* interstitial O in non-crystalline InGaZnO4, at a site where it rests at charge 0 as a peroxide ion, with O bonded to Ga at 2.00 Å, Zn at 2.28 Å, and O bonded to Ga at 1.93 Å, Zn at 2.14 Å, In at 2.43 Å, Fermi level at the conduction band minimum, against ½O2: DD-PBE0 (remark: a learned potential made the glass; not checked against measurements, and a related check on crystals missed; a single hole may be bound too weakly; one site in one model; a lower form of another sort isn't counted) defect formation energy, q = -1 0.23 eV
* cyclo-C(CH2CH3)(O)CHCHCHCH_ads at the Mo(110) surface: r2SCAN+rVV10//rev-vdW-DF2 (remark: the same calculation in rev-vdW-DF2 missed its lab check) formation energy relative to CH4(g), H2O(g) and H2(g) 4.91 eV
* CH3C on the (0001) surface of ruthenium: r2SCAN+rVV10//rev-vdW-DF2 (remark: the same calculation in rev-vdW-DF2 missed its lab check) formation energy referenced to gas-phase CH4 and H2 0.89 eV